- PbSnTe2(11-20) (R-3m, #166), slab thickness = 6.9 Å: GGA-PBE γ_surf 0.4 J/m2
- Sr2RuHfO6 (I4/m, #87): AM05 (remark: doubtful: the average over energy may be far from the value at the Fermi level itself, and can even change the other way) average DOS within approximately ±0.4 eV of the Fermi level 0.317 states/eV per atom, electron spin polarization in an energy window around E_F -50.61 %